When the reaction Ga(NH3)* + NH3(g) → Ga(NH3)2* at a top Ga atom (originally bonded to 5 F) on GaF3(01-12) (5-fold-coordinated site) (in-plane supercell area: 2.01 nm2) is calculated with HSE06-D3(BJ)//r²SCAN+rVV10 (remark: not checked against measurements; a state may be metastable), the reaction energy of the ligand's uptake is -0.23 eV.
When the reaction Hf* + PMe3(g) → Hf(PMe3)* at the added Hf atom (originally bonded to 6 F) on (100) HfF4 with one additional HfF4 unit (in-plane supercell area: 1.52 nm2) is calculated with RPBE//r²SCAN+rVV10 (remark: not checked against measurements), the reaction energy of the ligand's uptake is -0.67 eV.
We ran HSE06-D3(BJ)//r²SCAN+rVV10 on the reaction Al(NMe2)2* + F* + Ga(NMe2)3(g) → Al(NMe2)3* + GaF(NMe2)2(g) at a top Al atom (originally bonded to 3 F and 3 O) on fluorinated α-phase Al2O3(0001) with 10.2 F per square nanometre (rebuilt surface structure, A_cell = 1.37 nm²) (remark: not checked against measurements; a state may be metastable; the starting site has a lower form; the surface has many rebuilt forms, and lower ones may exist) and found that its reaction energy of the ligand's uptake is 0.57 eV.
When the reaction Al(hfac)* + F* + Hhfac(g) → Al(hfac)2* + HF(g) at the added Al atom (originally bonded to 5 F) on α-AlF3(01-12) with one extra AlF3 formula unit (in-plane supercell area: 1.92 nm2) is calculated with HSE06-D3(BJ)//r²SCAN+rVV10 (remark: not checked against measurements; a state may be metastable; crowded by its periodic images), the reaction energy of the ligand's uptake is -0.63 eV.
We ran ωB97M-V//r²SCAN+rVV10 on the reaction ZrCl2* + F* + HCl(g) → ZrCl3* + HF(g) at a top Zr atom (originally bonded to 6 F) on amorphous ZrF4 model (in-plane supercell area: 1.39 nm2) (remark: not checked against measurements; a state may be metastable; one site of one small amorphous model) and found that its reaction energy of the ligand's uptake is 0.76 eV.
When the reaction Ga(hfac)2* + F* + Hhfac(g) → Ga(hfac)3* + HF(g) at a top Ga atom (originally bonded to 3 F and 2 O) on fluorinated β-Ga2O3(010), with 11.6 F per nm² (1.37 nm² cell) is calculated with r²SCAN+rVV10 (remark: not checked against measurements; a state may be metastable; crowded by its periodic images; the surface is metastable, as it has a lower form), the reaction energy of the ligand's uptake is 0.74 eV.
When the reaction HfH3* + F* + SiH4(g) → HfH4* + SiH3F(g) at a top Hf atom (originally bonded to 5 F and 1 O) on amorphous HfO2 with 6.7 F per nm² (1.19 nm² cell) is calculated with HSE06-D3(BJ)//r²SCAN+rVV10 (remark: not checked against measurements; one patch of a glass that a learned potential made; the surface is metastable, as it has a lower form), the reaction energy of the ligand's uptake is 0.90 eV.
We ran HSE06-D3(BJ)//r²SCAN+rVV10 on the reaction Zr(hfac)3* + F* + Hhfac(g) → Zr(hfac)4* + HF(g) at the added Zr atom (originally bonded to 6 F) on β-ZrF4(100) slab with one ZrF4 unit added (in-plane supercell area: 1.54 nm2) (remark: not checked against measurements; a state may be metastable; crowded by its periodic images) and found that its reaction energy of the ligand's uptake is 0.70 eV.
We ran RPBE//r²SCAN+rVV10 on the reaction Zr(Me2amd)* + H(Me2amd)(g) → Zr(Me2amd)2* + H* (on O) (Me2amd = N,N'-dimethylacetamidinate) at a top Zr atom (originally bonded to 6 O) on clean (-111)-oriented slab of monoclinic ZrO2 (in-plane supercell area: 1.33 nm2) (remark: not checked against measurements; a state may be metastable) and found that its reaction energy of the ligand's uptake is 1.01 eV.
We ran rev-vdW-DF2//r²SCAN+rVV10 on the reaction Mo(CO)5* + CO(g) → Mo(CO)6* at the added Mo atom (originally bonded to 4 Mo) on adatom on Mo(110) (in-plane supercell area: 1.75 nm2) (remark: not checked against measurements; a ligand lies nearer to the terrace than to the adatom; a state may be metastable) and found that its reaction energy of the ligand's uptake is -0.14 eV.
We ran r²SCAN+rVV10 on the reaction Ni* + Cl* + H2(g) → NiH* + HCl(g) at a top Ni atom (originally bonded to 5 Cl) on (10-14) facet of NiCl2 (in-plane supercell area: 1.44 nm2) (remark: not checked against measurements; a state may be metastable) and found that its reaction energy of the ligand's uptake is 1.92 eV.
We ran HSE06-D3(BJ)//r²SCAN+rVV10 on the reaction TiCl* + F* + HCl(g) → TiCl2* + HF(g) at a top Ti atom (originally bonded to 4 O and 2 F) on fluorinated anatase TiO2(101) at 10.3 F/nm² (in-plane supercell area: 1.16 nm2) (remark: not checked against measurements; a state may be metastable) and found that its reaction energy of the ligand's uptake is 0.21 eV.
When the reaction Ru(hfac)* + Hhfac(g) → Ru(hfac)2* + 0.5 H2(g) at the added Ru atom (originally bonded to 3 Ru) on adatom on Ru(0001) (in-plane supercell area: 1.57 nm2) is calculated with RPBE//r²SCAN+rVV10 (remark: not checked against measurements; its electronic state is in doubt), the reaction energy of the ligand's uptake is -0.21 eV.
We ran HSE06-D3(BJ)//r²SCAN+rVV10 on the reaction Sc(CO)* + CO(g) → Sc(CO)2* at a top Sc atom (originally bonded to 5 F) on ScF3(100) (5-fold-coordinated site) (in-plane supercell area: 1.62 nm2) (remark: not checked against measurements; a state may be metastable) and found that its reaction energy of the ligand's uptake is 0.63 eV.
When the reaction ZnCl2(PMe3)* + PMe3(g) → ZnCl2(PMe3)2* at a top Zn atom (originally bonded to 3 O) on bare wurtzite ZnO(10-10) (1.34 nm² cell) is calculated with r²SCAN+rVV10 (remark: not checked against measurements; a state may be metastable), the reaction energy of the ligand's uptake is -1.28 eV.
We ran r²SCAN+rVV10 on the reaction Mg(acnac)* + Hacnac(g) → Mg(acnac)2* + H* (on O) (acnac = 4-iminopent-2-en-2-olate) at a top Mg atom (originally bonded to 5 O) on MgO(100) at zero adsorbate coverage (in-plane supercell area: 1.41 nm2) (remark: not checked against measurements) and found that its reaction energy of the ligand's uptake is -1.33 eV.
When the reaction Li* + F* + HCl(g) → LiCl* + HF(g) at a top Li atom (originally bonded to 5 F) on (100) facet of LiF (in-plane supercell area: 1.18 nm2) is calculated with r²SCAN+rVV10 (remark: not checked against measurements), the reaction energy of the ligand's uptake is 0.29 eV.
We ran r²SCAN+rVV10 on the reaction Sn* + F* + Ga(NMe2)3(g) → Sn(NMe2)* + GaF(NMe2)2(g) at a top Sn atom (originally bonded to 6 F) on (001) facet of SnF4 (in-plane supercell area: 1.65 nm2) (remark: not checked against measurements) and found that its reaction energy of the ligand's uptake is -0.72 eV.
We ran HSE06-D3(BJ)//r²SCAN+rVV10 on the reaction Mg(NMe2)* + F* + HNMe2(g) → Mg(NMe2)2* + HF(g) at a top Mg atom (originally bonded to 5 F) on (110) facet of MgF2 (in-plane supercell area: 1.58 nm2) (remark: not checked against measurements; a state may be metastable) and found that its reaction energy of the ligand's uptake is 2.67 eV.
When the reaction Ir(acac)* + Hacac(g) → Ir(acac)2* + 0.5 H2(g) at the added Ir atom (originally bonded to 3 Ir) on adatom on Ir(111) (in-plane supercell area: 1.59 nm2) is calculated with r²SCAN+rVV10 (remark: not checked against measurements), the reaction energy of the ligand's uptake is -1.48 eV.
We ran r²SCAN+rVV10 on the reaction Mn(py)* + pyridine(g) → Mn(py)2* (py = pyridine) at a top Mn atom (originally bonded to 5 Cl) on (10-14) facet of MnCl2 (in-plane supercell area: 1.58 nm2) (remark: not checked against measurements; a state may be metastable) and found that its reaction energy of the ligand's uptake is -0.51 eV.
We ran rev-vdW-DF2//r²SCAN+rVV10 on the reaction Sn(CF3COO)* + CF3COOH(g) → Sn(CF3COO)2* + H* (on O) at a top Sn atom (originally bonded to 5 O) on bare r-SnO2(110) (r = rutile) (in-plane supercell area: 1.29 nm2) (remark: not checked against measurements; a state may be metastable; sensitive to the slab's thickness) and found that its reaction energy of the ligand's uptake is -0.68 eV.